{"formula": "BaCdO2", "sg": "P3121", "xc": "HSE06", "computed energy gap [eV]": 2.98}
{"formula": "RbSrRhF6", "sg": "P312", "xc": "HISS", "lowest ω_opt(Γ) (< 0 if imaginary) [1/cm]": -53.81}